Calculations on Si on Ga's site next to interstitial O in InGaZnO4 [P2/m] (Ga and Zn ordered in rows, charge +1, on the O site with 1 Ga at 1.94 Å and 3 In at 2.21 to 2.23 Å, atom: O with 1 O at 1.44 Å, 1 Si at 1.76 Å and 1 In at 2.26 Å, part of the defect) with HSE06 ΔSCF on r²SCAN geometries (remark: such values missed their lab check) yield an O 1s binding energy minus its site-averaged value in the defect-free lattice of 2.66 eV.
Calculations on the H_i–Ge_Si center in α-quartz O2Si [P3221, No. 154] (charge -1, atom: O with 1 Si at 1.59 Å and 1 Ge at 1.89 Å, 1.7 Å from the defect) with PBEsol ΔSCF on r²SCAN geometries (remark: such values missed their lab check) yield a ΔBE(O 1s) vs. defect-free bulk of -2.85 eV.